Simulation summary

UCoSn (P-62m), (10-10) surface, 12.0 Å film | LDA | electronic DOS in a window of about ±0.2 eV centered on the Fermi energy: 2.054 states/eV per atom | degree of spin polarisation around E$_F$: 68.11 %
cubic NbFe$_2$In (#225) | LDA | electronic DOS in a window of about ±0.4 eV centered on the Fermi energy: 0.617 states/eV per atom
AsSe$_2$, neutral arsenic vacancy (V$_\text{As}$) in a sheet, periodic cell with 30 atoms | HSE06 (remark: doubtful: the k-mesh, or the interpolation on it, may be too coarse) | E$_{vac}$ − E$_{CBM}$: 5.31 eV
2H-niobium disulphide (#194), silicon replacing sulfur (Si$_\text{S}$), 1 out of 16 | LDA (remark: doubtful: it includes the strain energy of another functional's geometry) | ΔE$_{sub}$: 1.80 eV
Nb2Rh3Zn (P4/mmm), (110) surface, 6.1 Å film | HISS | electronic DOS in a window of about ±0.2 eV centered on the Fermi energy: 0.588 states/eV per atom
BaLaAgS3 (Cmcm), Se substituting for S (5-fold site), 1 in 18 | SOGGA (remark: doubtful: it includes the strain energy of another functional's geometry) | ΔE$_{sub}$: 0.20 eV
CoAg3Cu2 (C2/m) | PBEsol+SOC | magnetization M: 0.25 μB per atom
(110) TiNiGe half-Heusler surface, thickness t = 11.9 Å | r2SCAN+rVV10 | ionization potential (IP): 4.35 eV
monoclinic ordered PbS$_{0.25}$Se$_{0.25}$Te$_{0.5}$ (#8) | HSE06 | computed minimum direct energy gap: 0.911 eV
trigonal La$_6$IrTe$_2$ (#157), neutral antisite iridium on the tellurium sublattice (Ir$_\text{Te}$), 27-atom supercell, elemental reference states | PBEsol | defect formation enthalpy ΔH$_f$: 3.01 eV
tetragonal Zr$_2$Nb$_2$CN (#99) | HSE06 | electronic DOS in a window of about ±0.4 eV centered on the Fermi energy: 0.465 states/eV per atom
tetragonal FeWO$_4$Cl (#129), two-dimensional (2D) nanosheet, number of layers: 2 | HSE06 (remark: not the ground state) | computed band gap E$_g$: 3.06 eV
WRuNi2 (I-4m2), (100) surface, 5.5 Å film | PBEsol | workfunction: 4.78 eV
tetragonal RuCo$_2$Ni (#123), gold replacing ruthenium (Au$_\text{Ru}$), with 12.5% gold | r2SCAN+rVV10 | electronic DOS in a window of about ±0.4 eV centered on the Fermi energy: 0.885 states/eV per atom | degree of spin polarisation around E$_F$: -34.50 % | total magnetic moment per cell: 46.72 Bohr magnetons | maximum site-projected spin moment: 2.059 Bohr magnetons
(001) tetragonal Fe$_2$Al surface (#141), thickness t = 16.7 Å | PBEsol+SOC | γ$_{surf}$: 1.90 J/m²
tetragonal LaAu$_2$Ge$_2$ (#139), silver replacing gold (Ag$_\text{Au}$), 1 out of 10 | PBEsol | ΔE$_{sub}$: 0.26 eV
hexagonal Nb$_4$CuGaC$_2$ (#187) | HSE06 (remark: doubtful: it includes the strain energy of another functional's geometry) | enthalpy of formation: -0.50 eV/atom
monoclinic ordered Sc$_{0.2}$In$_{0.8}$N (#8) | optB88-vdW (remark: doubtful) | m$_h$* (harmonic average over directions): 0.334 mₑ
monoclinic ordered PtS$_{0.5}$Se$_{0.75}$Te$_{0.75}$ (#6) | rVV10 | enthalpy of formation: -0.35 eV/atom
(100) orthorhombic ordered AlP$_{0.5}$As$_{0.5}$ surface (#31), thickness t = 3.9 Å | HSE06 | ionization potential (IP): 6.34 eV
hexagonal Zr$_5$AlSn$_3$ (#193), neutral native tin interstitial (Sn$_\text{i}$), periodic cell with 36 atoms | SG4 | electronic DOS in a window of about ±0.4 eV centered on the Fermi energy: 0.605 states/eV per atom
hexagonal ScPtGa (#187), neutral antisite gallium on the platinum sublattice (Ga$_\text{Pt}$), periodic cell with 36 atoms | PBEsol | electronic DOS in a window of about ±0.4 eV centered on the Fermi energy: 0.560 states/eV per atom
monoclinic PtSSe (#6), two-dimensional (2D) nanosheet, 1-layer slab | rVV10 | computed band gap E$_g$: 1.31 eV
monoclinic BaRhPdBi$_2$ (#11) | HSE06 (remark: doubtful: it includes the strain energy of another functional's geometry) | enthalpy of formation: -0.71 eV/atom